optB88-vdW//rev-vdW-DF2 predicts that the reaction Ru(C6H6)(chd)* → Ru(C6H6)* + chd* on Al-terminated RuAl(100) precovered with 22.3 Ru per nm² (1.61 nm² cell, chd: 1,3-cyclohexadiene) (remark: the same calculation in rev-vdW-DF2 missed its lab check on clean surfaces' barriers; the search may have missed a lower arrangement of the layer; no saddle, and the path may rise further) has an energy of the highest point on the proposed path relative to the gas-phase reactant of -4.98 eV.

DFT (PBEsol) gives hcp Ru (112̄3)[11̄00] symmetric tilt grain boundary containing Cl (one solute per 0.83 nm² of boundary area) (remark: the same calculation in r2SCAN missed its lab check) a ΔE_seg for the most stable segregation site, bulk Ru substitutional reference (negative = attractive) of -2.11 eV.

r2SCAN+rVV10//rev-vdW-DF2 predicts that the surface reaction SiH₂Cl₂* → SiHCl₂* + H* on the silicon-terminated (111) face of C54-phase TiSi₂ at an initial N(CH₃)₂ coverage of 3.7 per nm² (in-plane cell area 1.36 nm²) (remark: the same calculation in rev-vdW-DF2 missed its lab check on clean surfaces' barriers; the layer rearranges into a higher form than its reference, and a lower one may exist; any barrier to entering the layer is left out) has an energy of the activated complex relative to the reactant in the gas phase of 0.08 eV.

DFT (PBEsol) gives the band of the O-H stretch of weakly hydrogen-bonded OH bonded to Si (the higher in wavenumber of 2 such; 2 modes per cell) at the reacting site before the step O-H* + SiH3(NiPr2) → O-SiH3* + HNiPr2 on α-cristobalite SiO₂(101) with a single-silanol density of 4.9 nm⁻² (in-plane cell area of 1.6 nm²) (remark: not checked against measurements; rough, from few k-points) an integrated IR absorption intensity per cell, summed over both in-plane polarisations of 790 km/mol.

r2SCAN meta-GGA predicts that an extra Co atom in amorphous Nb2O5 (charge 0, mean over cells' lowest sites) (remark: a learned potential made the glass; charge or spin leaves the guest in some cells) has a Co Bader charge of 0.93 e and a N↑ − N↓ of 1 Bohr magnetons.

RPBE//rev-vdW-DF2 predicts that the reaction Ir(C2H4)2Cp(g) + 11/8 O2(g) → Ir(s) + 3/4 CpH(g) + 2 C2H4(g) + 5/4 CO2(g) + 1/4 H2O(g) (remark: this method missed its lab check, putting depositions too far uphill) has a ZPE-uncorrected reaction energy (electronic energies only) of -5.93 eV, a reaction Gibbs energy at 200 °C with all gaseous species at partial pressures of 1 bar of -7.39 eV, a reaction Gibbs energy at 300 °C with all gaseous species at partial pressures of 1 bar of -7.67 eV and a reaction Gibbs energy at 400 °C with all gaseous species at partial pressures of 1 bar of -7.96 eV.

HSE06 hybrid DFT gives N_O-H complex near the a-SiO₂/a-InGaZnO₄ interface (a-InGaZnO₄ side of interface 2, d = 6.3 Å) (remark: one site in one model; not checked against measurements) an energy required to remove the H atom to a free neutral atom at fixed defect charge 0 of 4.34 eV and a binding energy Eb referenced to an isolated H atom, positive for a bound state, for the Fermi level at the conduction band minimum of amorphous InGaZnO₄ of 3.80 eV.

RPBE//r2SCAN+rVV10 predicts that the reaction Al(CH3)3(g) → Al(CH3)2* + CH3* (dissociative adsorption; Al(CH3)2 goes to the N atom and CH3 to the In atom) at two bonded surface atoms (bare In and bare N) on clean InN(11-20) (1.40 nm² cell) (remark: r2SCAN+rVV10 missed its lab check on barriers; the saddle covers only part of the step; the saddle may be that of another motion) has an activation barrier from the adsorbed state of 0.31 eV, an ETS − E(separated reactants) of -0.87 eV and an Ea,rev of 0.30 eV.

HSE06 hybrid DFT gives an aluminum-for-hafnium substitution adjacent to a tungsten-for-hafnium substitution in HZO in #7 (polar orthorhombic phase, Hf and Zr in alternate (001) planes, charge 0, spin 1/2, about C1 symmetry, nucleus: Zr with 7 O at 2.01 to 2.35 Å, 3.46 Å from the atom with the most spin) (remark: not checked against measurements) a quadrupolar coupling constant of ⁹¹Zr of -28.2 MHz and a η of 0.88.

r2SCAN ΔSCF on r2SCAN+rVV10 geometries gives a Si atom (in C3H9Si; bonded to 3 C, and to Pt of the surface) of the adsorbed product of the step SiHMe3 → SiMe3* + H* on adsorbate-free Pt(111) (areal coverage of 0.94 per square nanometer) (remark: not checked against measurements; the program warned about the relaxation's electronic state; the product may have lower forms) a core-level Si 2p3/2 binding-energy shift (relative to Si bonded to H and 3 C in gaseous SiHMe3, after adding the adsorbate-free surface's work function) of -1.19 eV, an initial-state part of the Si 2p3/2 shift (relative to Si bonded to H and 3 C in gaseous SiHMe3, after adding the adsorbate-free surface's work function) of 1.36 eV and a final-state (screening) part of the Si 2p3/2 shift (relative to Si bonded to H and 3 C in gaseous SiHMe3, after adding the adsorbate-free surface's work function) of -2.55 eV.

LAK ΔSCF on r2SCAN geometries gives a Zr atom (bonded to 6 O at 2.04 to 2.21 Å; bonded to the added O; 3.1 Å into the monoclinic ZrO2(010) from the electrode's outer plane) at interstitial O (4.3 Å into the monoclinic ZrO2(010) from the electrode's outer plane) in a stack of monoclinic ZrO₂(010) sandwiched between TiN(001) electrodes with an excess of 5.5 O atoms/nm² (remark: atoms' shifts narrowly missed their lab check; one small model of the interface; includes a wider rearrangement of the stack; without the defect, a final state screened by an electron from the metal, up to 1 eV under the poorly screened one; a final state screened by an electron from the metal, up to 1 eV under the poorly screened one) a Zr 3d BE shift vs. the same atom without the defect of -0.47 eV.

r2SCAN meta-GGA predicts that a silicon-for-aluminum substitution adjacent to a tellurium-for-arsenic substitution in zincblende aluminum arsenide in #216 (charge 0, C3v symmetry, local vibrational mode: the 2nd highest of 3, mostly of atoms other than the defect's Si, 2-fold degenerate, in a phonon gap) has a kinetic energy distribution (KED) fraction for the more strongly contributing of 2 Al atoms located 2.93 Å from the defect Si of 0.19, a fractional contribution to the mode's kinetic energy from the smaller contributor of 2 aluminum atoms 2.93 Å from the defect's silicon of 0.17, a normalized kinetic energy distribution (KED) weight in the mode for a neighboring Al atom 2.94 Å away from the defect's Si of 0.16, a fraction of the mode's kinetic energy on a nearby As atom (largest contribution among 3 such atoms) of 0.06, a mode kinetic energy fraction on the 2nd-largest contributor of 3 nearby As atoms of 0.05 and a squared amplitude of the normalized mass-weighted eigenvector on a nearby As atom (3rd largest value among 3 such atoms) of 0.05.

r2SCAN meta-GGA gives a rhodium-for-gallium substitution in zincblende gallium arsenide in #216 (most stable geometry for each charge state) a P_min (q = +1, EF at VBM), lowest principal value of the elastic dipole tensor Pij (P > 0 for expansion) of -3.5 eV, an elastic dipole tensor, middle principal component, q = +1, EF at VBM, positive if the defect expands the lattice of -2.7 eV and a largest principal value of the elastic dipole tensor in charge state +1 with the Fermi level at the VBM (positive for lattice expansion) of 3.3 eV.

r2SCAN-D4/SMD//B3LYP-D4 with no outer waters predicts that the aqueous conversion of [Zr(C6H10NO4)(OH)(H2O)2] (capped octahedral, singlet, ligand bound by 2 alcohol O, 1 amine N and 1 carboxyl O) to [Zr(C6H10NO4)(OH)(H2O)] (octahedral, singlet, ligand bound by 2 alcohol O, 1 amine N and 1 carboxyl O) (balanced by liquid water; ligand, in any protonation state: bicinate) (remark: not checked against measurements) has a Gibbs energy change under standard-state conditions at 25 °C of -0.5 kJ mol⁻¹.

HSE06 on r2SCAN geometries gives a Ga atom (bonded to 4 O; 2.69 Å from the defect) at interstitial H (charge -1; as a hydroxyl; nearest metals Ga at 2.4 Å, Ga at 2.7 Å, In at 2.8 Å, In at 3.0 Å and Ga at 3.1 Å) in amorphous multicomponent oxide with In, Ga and Zn cations in a mole ratio of 1:4:1 (remark: such values missed their lab check; a learned potential made the glass; metals trap two of the electrons, and in HSE06 such forms are almost never as stable as charge +1) a C_Q (e²qQ/h) of ⁷¹Ga of -18.6 MHz.

r2SCAN meta-GGA predicts that the recoil ejection of AlO from the surface of initially clean Al(111) with 21.8 O atoms added per nm² (AlO kicked as a unit along the outward surface normal, shared ligands included, bound by 4 Al-Al, 3 Al-O and 2 O-Al bonds, Al 0.66 Å below the topmost atom, 0.83 nm² supercell, T = 0 K) has an average QTAIM charge of the Al atoms directly bonded to it before the impulse of 2.32 e and an average QTAIM charge of the O atoms directly bonded to it before the impulse of -1.66 e.

r2SCAN+rVV10 gives the ligand transfer F* + B(CH3)3 → CH3* + BF(CH3)2, which hands CH3 to a top Ga atom (originally bonded to 5 F) on 5-coordinated surface site of GaF₃ (011̄2) (surface area of 2.01 nm² per cell) (remark: not checked against measurements) an energy of the lowest-energy bound state located relative to the separated reactants of -1.54 eV and a ΔE from the most strongly bound state found to the isolated products of 1.52 eV.

RPBE on r2SCAN geometries predicts that solute Nb atoms in hexagonal pentatitanium trisilicide in #193 (chemical-potential range limited by precipitation of the pure elements or by vacancies forming spontaneously, without other compounds as competing phases) (remark: not checked against measurements) has a Q_int (equilibrium, Ti-rich, from the most stable site) of 3.46 eV and a Q_int (equilibrium, Si-rich, from the most stable site) of 4.66 eV.

r2SCAN+rVV10 predicts that a wurtzite ZnO (0001) slab model (space group P63mc, 6 cation layers, no substrate) (2×2 supercell, 1 NH₂⁻ adsorbed on the positive surface and as many H⁺ on the negative surface per 36 Å² cell) (remark: not checked against measurements) has a bulk-normalized polar displacement at the slab center (component along the bulk polarization) of 76 %, a magnitude of the lateral cation–anion polar displacement at the film's mid-thickness of 0.003 Å and a cation off-centring towards the positive face, measured relative to the anions at the film centre of 0.472 Å.

LAK on r2SCAN geometries predicts that an O atom (bonded to 4 In; 2.70 Å from the defect) at an O vacancy (charge 0; the missing O was bonded to 4 In; nearest metals In at 1.9 Å, In at 1.9 Å, In at 2.3 Å, In at 2.4 Å and In at 3.8 Å) in a-In-Zn-O (cation ratio In:Zn = 5:1) (remark: such values missed their lab check; a learned potential made the glass; it may ionize in a larger cell) has a ¹⁷O NMR quadrupolar coupling parameter C_Q of 2.66 MHz.

HSE06 on r2SCAN geometries gives an O atom (bonded to 3 Ga at 1.84 to 1.86 Å) in a-In-Ga-O (cation ratio In:Ga = 1:5) (non-defective cell, melt-quench realization 8) (remark: such values missed their lab check; a learned potential made the glass) a ¹⁷O NMR quadrupolar coupling parameter C_Q of 6.06 MHz.

PBEsol ΔSCF on r2SCAN+rVV10 geometries gives an O atom (bonded to C, and to 2 W of the surface) of intact adsorbed butanal on adsorbate-free W(110) (areal coverage of 0.88 per square nanometer) (remark: not checked against measurements) a core-level O 1s binding-energy shift (relative to O bonded to C in gaseous butanal, after adding the adsorbate-free surface's work function) of -1.70 eV.

LAK on r2SCAN geometries gives an O atom (bonded to 4 In; 2.53 Å from the defect) at an O vacancy with one H 3.9 Å away (charge -1; as H on metal; the missing O was bonded to 2 In and 1 Zn; the metals nearest to the vacant site are Ga at 1.1 Å, Zn at 1.8 Å, Zn at 2.0 Å, In at 3.3 Å and Zn at 3.4 Å) in amorphous multicomponent oxide with In, Ga and Zn cations in a mole ratio of 3:1:1 (remark: such values missed their lab check; a learned potential made the glass; it may ionize in a larger cell; metals trap two of the electrons, and in HSE06 such forms are almost never as stable as charge +1) a ¹⁷O NMR quadrupolar coupling parameter C_Q of 1.86 MHz.

ωB97X-D3(BJ) gives the gas-phase proton-transfer reaction SiHCl₃ + CH₃C(O)OH → SiHCl₂OC(CH₃)(O) + HCl a 298 K reaction entropy at 1 bar of -15.0 J/(mol K) and a change in zero-point energy on reaction of -11.6 kJ mol⁻¹.